DFT results

## Ta(CH3O)4Cl···Al(CH3O)Cl2 product complex formed by gas-phase ligand exchange between Ta(CH3O)5 and AlCl3, calculated as a singlet
ωB97X-D3(BJ) results
r(Ta–O) of the scissile bond: 2.15 Å
Mayer bond order of the reaction's scissile Ta–O bond: 0.48
r(Al–Cl) of the scissile bond: 3.57 Å
Mayer bond order of the reaction's scissile Al–Cl bond: 0.00
d(Ta–Cl) for the bond formed by the reaction: 2.42 Å
MBO of the Ta–Cl bond that forms in the reaction: 0.99